First-principles data

NbTi$_{2}$Si (space group #86) | DFT (r2SCAN) | heat of formation: -0.50 eV atom⁻¹
NaCaP3O9 (space group P-1) | r²SCAN+rVV10 | heat of formation: -2.66 eV atom⁻¹
Sc$_{2}$Se$_{2}$S (space group #70) | DFT (r2SCAN) | heat of formation: -2.04 eV atom⁻¹
ZnCo$_{2}$Zr$_{2}$ (space group #127) | DFT (r2SCAN) | heat of formation: -0.23 eV atom⁻¹
ZrHfN (space group #156), NM calculation | DFT (r2SCAN) | heat of formation: -1.35 eV atom⁻¹
Ni2TaGa (space group Fm-3m) | DFT (r2SCAN) | heat of formation: -0.37 eV atom⁻¹
ZrCoP (space group Pnma) | DFT (r2SCAN) | heat of formation: -1.14 eV atom⁻¹
pyrite-type RuS$_{2}$ | DFT (r2SCAN) | heat of formation: -0.70 eV atom⁻¹ [measured: formation enthalpy -48.1 kcal/mol (298 K)]
CdNdCsTe$_{3}$ (space group #63) | r²SCAN+rVV10 | heat of formation: -1.32 eV atom⁻¹
calcite-type SrCO$_{3}$ | DFT (r2SCAN) | heat of formation: -2.41 eV atom⁻¹ [measured: SrCO3 (Pnma): formation enthalpy -1220.1 kJ/mol (298 K)]
GaSiO$_{3}$ (space group #15), NM calculation | DFT (r2SCAN) | heat of formation: -2.32 eV atom⁻¹
Sn$_{2}$Te$_{3}$ (space group #162) | r²SCAN+rVV10 | heat of formation: -0.11 eV atom⁻¹